crystal & symmetry & case & theory & remark & result & expt. \\
\hline
In2Al3BN6 & P3m1 & - & MACE-MPA-0 (machine-learned potential) & - & single-crystal elastic constant C11 -151.8 GPa; single-crystal elastic constant C12 497.1 GPa; single-crystal elastic constant C13 90.20 GPa; single-crystal elastic constant C33 359.0 GPa; single-crystal elastic constant C44 44.27 GPa & - \\
CuGaO2 & P63/mmc & on the lattice of CuInO2 & MACE-MPA-0 (machine-learned potential) & - & single-crystal elastic constant C11 30.78 GPa; single-crystal elastic constant C12 56.86 GPa; single-crystal elastic constant C13 23.83 GPa; single-crystal elastic constant C33 222.5 GPa; single-crystal elastic constant C44 33.94 GPa & - \\
MgGeSi2P4 & I-4 & - & PET-OMat-S (machine-learned potential) & - & single-crystal elastic constant C11 116.5 GPa; single-crystal elastic constant C12 59.39 GPa; single-crystal elastic constant C13 44.96 GPa; single-crystal elastic constant C33 52.78 GPa; single-crystal elastic constant C44 24.43 GPa & - \\
Ni3Ga & Fm-3m & - & DFT (LDA) & doubtful: the cell is unstable against strain in DFT & single-crystal elastic constant C11 201.5 GPa; single-crystal elastic constant C12 249.7 GPa; single-crystal elastic constant C44 152.4 GPa & - \\
Os2MgZn4Ga & R-3m & - & PET-OMAD-S (machine-learned potential) & - & single-crystal elastic constant C11 232.4 GPa; single-crystal elastic constant C12 118.4 GPa; single-crystal elastic constant C13 79.82 GPa; single-crystal elastic constant C33 273.0 GPa; single-crystal elastic constant C44 -5.82 GPa & - \\
V6PbGe & P-6m2 & - & PET-OMAD-S (machine-learned potential) & - & single-crystal elastic constant C11 -19.97 GPa; single-crystal elastic constant C12 386.4 GPa; single-crystal elastic constant C13 108.9 GPa; single-crystal elastic constant C33 297.0 GPa; single-crystal elastic constant C44 -19.58 GPa & - \\
Cs2WF4Cl2 & P4/mmm & - & PET-MAD-S 1.6 (machine-learned potential) & doubtful: it relaxed to a cell whose proportions differ from the given one's by over 8% & single-crystal elastic constant C11 80.51 GPa; single-crystal elastic constant C12 12.82 GPa; single-crystal elastic constant C13 12.97 GPa; single-crystal elastic constant C33 16.49 GPa; single-crystal elastic constant C44 10.80 GPa & - \\
LuTlTe2 & I4/mcm & - & DFT (r2SCAN) & doubtful: the cell is unstable against strain in DFT & single-crystal elastic constant C11 32.06 GPa; single-crystal elastic constant C12 9.05 GPa; single-crystal elastic constant C13 12.22 GPa; single-crystal elastic constant C33 67.62 GPa; single-crystal elastic constant C44 -16.21 GPa & - \\
MnIrPt4Al2 & R-3m & - & PET-OMat-S (machine-learned potential) & - & single-crystal elastic constant C11 256.2 GPa; single-crystal elastic constant C12 213.2 GPa; single-crystal elastic constant C13 138.2 GPa; single-crystal elastic constant C33 201.9 GPa; single-crystal elastic constant C44 17.38 GPa & - \\
PtCuNi & F-43m & - & EAM (force field) & - & single-crystal elastic constant C11 147.5 GPa; single-crystal elastic constant C12 144.6 GPa; single-crystal elastic constant C44 -18.94 GPa & - \\
MnMg2In & Fm-3m & - & MACE-MPA-0 (machine-learned potential) & - & single-crystal elastic constant C11 26.28 GPa; single-crystal elastic constant C12 40.69 GPa; single-crystal elastic constant C44 30.44 GPa & - \\
Na2Li2OS & R-3m & - & MACE-MPA-0 (machine-learned potential) & - & single-crystal elastic constant C11 23.49 GPa; single-crystal elastic constant C12 42.46 GPa; single-crystal elastic constant C13 28.27 GPa; single-crystal elastic constant C33 71.05 GPa; single-crystal elastic constant C44 26.16 GPa & - \\
MoNi & P-6m2 & - & PET-OMat-S (machine-learned potential) & doubtful: the cell is unstable against strain in DFT & single-crystal elastic constant C11 236.9 GPa; single-crystal elastic constant C12 259.6 GPa; single-crystal elastic constant C13 167.6 GPa; single-crystal elastic constant C33 344.8 GPa; single-crystal elastic constant C44 89.22 GPa & - \\
ZnSnO2 & P4mm & - & PBE+D3(BJ) & doubtful: the cell is unstable against strain in DFT & single-crystal elastic constant C11 90.59 GPa; single-crystal elastic constant C12 82.81 GPa; single-crystal elastic constant C13 9.36 GPa; single-crystal elastic constant C33 21.56 GPa; single-crystal elastic constant C44 -6.06 GPa & - \\
GaBAsSb & R3m & - & PET-MAD-S 1.6 (machine-learned potential) & doubtful: it relaxed to a cell whose proportions differ from the given one's by over 8% & single-crystal elastic constant C11 139.1 GPa; single-crystal elastic constant C12 56.93 GPa; single-crystal elastic constant C13 9.44 GPa; single-crystal elastic constant C33 35.13 GPa; single-crystal elastic constant C44 -8.99 GPa & - \\
Pt & Fm-3m & - & GFN1-xTB (tight binding) & - & single-crystal elastic constant C11 198.5 GPa; single-crystal elastic constant C12 189.8 GPa; single-crystal elastic constant C44 -20.72 GPa & C11 346.7 GPa (single crystal, 300 K), C12 250.7 GPa (fcc, 298 K), C44 76.5 GPa (single crystal, 300 K) \\
LiCaGaP2 & I-4m2 & - & PET-OMat-S (machine-learned potential) & - & single-crystal elastic constant C11 134.1 GPa; single-crystal elastic constant C12 10.01 GPa; single-crystal elastic constant C13 21.96 GPa; single-crystal elastic constant C33 109.5 GPa; single-crystal elastic constant C44 -6.28 GPa & - \\
beta-Ti & - & - & MACE-MPA-0 (machine-learned potential) & doubtful: the cell is unstable against strain in DFT & single-crystal elastic constant C11 71.16 GPa; single-crystal elastic constant C12 94.93 GPa; single-crystal elastic constant C44 31.87 GPa & - \\
Ni & I4/mmm & - & DFT-PBEsol & doubtful: the cell is unstable against strain in DFT & single-crystal elastic constant C11 186.3 GPa; single-crystal elastic constant C12 275.3 GPa; single-crystal elastic constant C13 185.3 GPa; single-crystal elastic constant C33 333.6 GPa; single-crystal elastic constant C44 151.6 GPa & - \\
In & Im-3m & - & MACE-MPA-0 (machine-learned potential) & - & single-crystal elastic constant C11 32.32 GPa; single-crystal elastic constant C12 33.88 GPa; single-crystal elastic constant C44 6.02 GPa & - \\
Mn2HF & P-4m2 & - & MACE-MPA-0 (machine-learned potential) & doubtful: it relaxed to a cell whose proportions differ from the given one's by over 8% & single-crystal elastic constant C11 40.40 GPa; single-crystal elastic constant C12 17.68 GPa; single-crystal elastic constant C13 31.11 GPa; single-crystal elastic constant C33 121.8 GPa; single-crystal elastic constant C44 -135.3 GPa & - \\
Hf2GeSn & P3m1 & - & PET-OMat-S (machine-learned potential) & - & single-crystal elastic constant C11 26.18 GPa; single-crystal elastic constant C12 63.81 GPa; single-crystal elastic constant C13 60.63 GPa; single-crystal elastic constant C33 116.0 GPa; single-crystal elastic constant C44 19.17 GPa & - \\
SmCa & P4/mmm & - & PET-OMat-S (machine-learned potential) & - & single-crystal elastic constant C11 46.48 GPa; single-crystal elastic constant C12 3.73 GPa; single-crystal elastic constant C13 19.25 GPa; single-crystal elastic constant C33 39.01 GPa; single-crystal elastic constant C44 18.49 GPa & - \\
Sc2InGaSe6 & P-3m1 & - & SevenNet-l3i5 (machine-learned potential) & - & single-crystal elastic constant C11 60.42 GPa; single-crystal elastic constant C12 61.46 GPa; single-crystal elastic constant C13 28.38 GPa; single-crystal elastic constant C33 97.82 GPa; single-crystal elastic constant C44 17.87 GPa & - \\
NaTaS3 & R3c & - & SevenNet-0+D3(BJ) (machine-learned potential) & - & single-crystal elastic constant C11 68.21 GPa; single-crystal elastic constant C12 50.48 GPa; single-crystal elastic constant C13 34.27 GPa; single-crystal elastic constant C33 60.66 GPa; single-crystal elastic constant C44 -14.80 GPa & - \\
B2 PtMn & Pm-3m & - & MACE-MPA-0 (machine-learned potential) & not the ground state & single-crystal elastic constant C11 174.5 GPa; single-crystal elastic constant C12 208.3 GPa; single-crystal elastic constant C44 114.3 GPa & - \\
face-centered cubic W & - & - & TPSS & doubtful: the cell is unstable against strain in DFT & single-crystal elastic constant C11 59.71 GPa; single-crystal elastic constant C12 424.0 GPa; single-crystal elastic constant C44 -154.9 GPa & - \\
GaSn2 & Fm-3m & on the lattice of AgSn2 & DFT-PBE & - & single-crystal elastic constant C11 61.30 GPa; single-crystal elastic constant C12 48.17 GPa; single-crystal elastic constant C44 -6.54 GPa & - \\
BaO & P4/nmm & - & r2SCAN+rVV10 & doubtful: the cell is unstable against strain in DFT & single-crystal elastic constant C11 70.39 GPa; single-crystal elastic constant C12 121.7 GPa; single-crystal elastic constant C13 10.23 GPa; single-crystal elastic constant C33 64.44 GPa; single-crystal elastic constant C44 16.33 GPa & - \\
Ni2AgSn & F-43m & - & DFT-PBE & doubtful: the cell is unstable against strain in DFT & single-crystal elastic constant C11 116.4 GPa; single-crystal elastic constant C12 134.0 GPa; single-crystal elastic constant C44 49.49 GPa & - \\
Pb2HfTiO6 & P4mm & - & MACE-MPA-0+D3(BJ) (machine-learned potential) & - & single-crystal elastic constant C11 252.7 GPa; single-crystal elastic constant C12 83.64 GPa; single-crystal elastic constant C13 86.06 GPa; single-crystal elastic constant C33 144.3 GPa; single-crystal elastic constant C44 -50.62 GPa & - \\
Mg2BiBr & R3m & - & DFT (LDA) & doubtful & single-crystal elastic constant C11 46.35 GPa; single-crystal elastic constant C12 36.84 GPa; single-crystal elastic constant C13 13.09 GPa; single-crystal elastic constant C33 11.44 GPa; single-crystal elastic constant C44 7.73 GPa & - \\